Computed values

compound & system & theory & remark & energy released on adsorbing a free atom from vacuum (positive if exothermic) [eV] \\
\hline
single Fe adatom on Ru(0001), with a quarter layer of O in hcp hollows (2×2) & incl. any reaction with the surface & RPBE & the same calculation in r2SCAN+rVV10 missed its lab check; it reacts with the surface, and a lower structure may well be missing & 2.96 \\
isolated Au atom on H–Si(111) with one H bonded to every outermost Si atom & incl. any reaction with the surface & HSE06+D3(BJ)//r2SCAN+rVV10 & the same calculation in r2SCAN+rVV10 missed its lab check; it reacts with the surface, and a lower structure may well be missing & 1.28 \\
single Zn adatom on α-cristobalite SiO$_{2}$(101) with 4.9 F per nm² & unreacted with the surface & HSE06+D3(BJ)//r2SCAN+rVV10 & the same calculation in r2SCAN+rVV10 missed its lab check & 0.24 \\
single Mn adatom on a free monolayer of MoS2, with one top S in 16 missing & unreacted with the surface & HSE06+D3(BJ)//r2SCAN+rVV10 & the same calculation in r2SCAN+rVV10 missed its lab check & 3.55 \\
single Sn adatom on uncoated NiAl(110) & unreacted with the surface & r2SCAN+rVV10 & this method missed its lab check & 3.87 \\
isolated Re adatom on clean β-Si$_{3}$N$_{4}$(0001) & unreacted with the surface & rev-vdW-DF2 & the same calculation in r2SCAN+rVV10 missed its lab check; the surface is metastable, as it has a lower form & 5.68 \\
single adsorbed Pt atom on θ-TaN(0001) bearing a full NH layer at the next N positions & unreacted with the surface & PBEsol & the same calculation in r2SCAN+rVV10 missed its lab check; the program warned about an electronic state; an idealized termination & 2.27 \\
one adsorbed Re atom on an Mo(110) substrate & unreacted with the surface & PBEsol & the same calculation in r2SCAN+rVV10 missed its lab check & 7.30 \\
single Nb adatom on uncoated RuAl(110) & unreacted with the surface & PBEsol & the same calculation in r2SCAN+rVV10 missed its lab check; the program warned about an electronic state & 7.25 \\
one adsorbed In atom on an Rh(111) substrate & unreacted with the surface & PBEsol & the same calculation in r2SCAN+rVV10 missed its lab check & 3.70 \\
single Fe adatom on bare C54-TiSi2(001) & incl. any reaction with the surface & RPBE & the same calculation in r2SCAN+rVV10 missed its lab check; may include a change of the surface itself; it reacts with the surface, and a lower structure may well be missing; the thin slab distorts; the surface is metastable, as it has a lower form & 4.43 \\
Sn/WC(0001) (W-terminated, clean), single adatom & unreacted with the surface & r2SCAN+rVV10 & this method missed its lab check & 4.20 \\
a single Ta adatom on bare ZrN(100) & unreacted with the surface & PBEsol & the same calculation in r2SCAN+rVV10 missed its lab check & 5.29 \\
single Ru adatom on bare rutile TiO2(110) & unreacted with the surface & HSE06+D3(BJ)//r2SCAN+rVV10 & the same calculation in r2SCAN+rVV10 missed its lab check; the intact adatom is only metastable; depends on the slab's thickness & 2.30 \\
one adsorbed Re atom on an Co(0001) substrate & unreacted with the surface & r2SCAN+rVV10 & this method missed its lab check & 4.31 \\
single Bi adatom on uncoated TaC(100) & unreacted with the surface & r2SCAN+rVV10 & this method missed its lab check & 2.92 \\